Compound & Space group & Method & Minimum first-shell coordination distance d$_{min}$ of Cl [angstrom] & Longest center-to-vertex distance in the Cl coordination polyhedron [angstrom] \\
\hline
Rb$_{4}$HCl$_{2}$Br & No. 10 & HSE06 hybrid DFT & 3.274 & 3.406 \\
FrBrCl & No. 12 & r2SCAN meta-GGA & 2.845 & 2.845 \\
CsRb$_{2}$InBr$_{3}$Cl & No. 6 & r2SCAN meta-GGA & 3.241 & 3.553 \\
ordered In$_{0.5}$Al$_{0.5}$Cl$_{3}$ & No. 5 & HSE06+D3 & 2.326 & 2.524 \\
SiBr2Cl & C2/m & HSE06+D3 & 2.031 & 2.031 \\